DFT results

AM05 predicts that Zr3Zn3N [Fd-3m] has a density of states within about 0.4 eV of the Fermi energy of 0.659 states/eV per atom.

r²SCAN predicts that the Co_Ni defect in hexagonal Zr3IrNi2Zn3 [P-62m] (site fraction 1/6) has a unit cell dimension a of 7.070 Å, a lattice constant c of 3.297 Å, a mean distance between the dopant and its 9 nearest neighbours of 2.651 Å and a per-atom volume change ΔV/V0 of -0.164 %.

MS-PBEl gives an isolated sheet of monoclinic WMoS4 [Pc] (2L) an ionization potential of 5.47 eV.

HSE06 predicts that the Te_Br defect in tetragonal K2PtBr4 [P4/mmm] (site fraction 1/16) has a unit cell dimension a of 7.564 Å, a lattice constant c of 4.399 Å, a mean distance between the dopant and the closest atom of 2.520 Å and a per-atom volume change ΔV/V0 of 1.774 %.

r²SCAN gives the neutral Ag_Mg defect in tetragonal MgAg2Cu [I-4m2] (36-atom supercell, elemental reference states) a defect formation energy of 0.60 eV.

PBEsol predicts that a (0001)-oriented surface of rhombohedral Sc2Hf2Zr [R-3m] (d_slab = 13.0 Å) has a work function of 4.48 eV.

HSEsol predicts that a (0001)-oriented surface of rhombohedral Fe4Co3 [R-3m] (d_slab = 11.3 Å) has a density of states within about 0.2 eV of the Fermi energy of 0.205 states/eV per atom, an electron spin polarization in an energy window around EF of 33.74 % and a largest local spin magnetic moment μ_spin of 3.418 μB.

MACE-MPA-0 (machine-learned potential) predicts that a (100)-oriented surface of tetragonal YPd5Al2 [I4/mmm] (d_slab = 10.2 Å) has a surface formation energy of 1.36 J/m2.

PBEsol predicts that monoclinic YInCu2Sn2S6 [C2] has an atomic volume of 20.3 Å^3/atom.

rev-vdW-DF2 predicts that Mn2CoSn [F-43m] (remark: doubtful) has a density of states within about 0.4 eV of the Fermi energy of 0.961 states/eV per atom, an electron spin polarization in an energy window around EF of 54.99 % and a largest local spin magnetic moment μ_spin of 2.877 μB.

PBEsol gives the Na_Ba defect in trigonal BaSi2 [P-3m1] (doped with 5.56% sodium) a density of states within about 0.4 eV of the Fermi energy of 0.355 states/eV per atom.

OFR2 gives the Te_W defect in rhombohedral Ba3W2O9 [R-3c] (site fraction 1/4) a theoretical width of the largest electronic gap close to EF of 3.498 eV and a theoretical energy gap between occupied and unoccupied states of 3.498 eV.